1. subsurface B_i at the Si-terminated hexagonal MoSi2(10-11) surface, areal boron concentration 1.4 nm⁻², lowest-energy configuration with the atom 2.15–4.3 Å below the surface: rev-vdW-DF2 smallest of the three boron vibration frequencies in the rigid-lattice approximation 532 cm-1, middle of three vibrational eigenfrequencies with only the B atom free to move 576 cm-1, ν_max(B) (highest of 3 modes, fixed host) 690 cm-1